DFT results

Formula & Theory & Shear modulus (Hill average) [GPa] & Young's modulus (Hill average) [GPa] & Elastic constant C11 [GPa] & Elastic constant C12 [GPa] & Elastic constant C44 [GPa] \\
\hline
B3 MgTe & PBE+SOC & 13.19 & 35.14 & 45.72 & 29.58 & 18.33 \\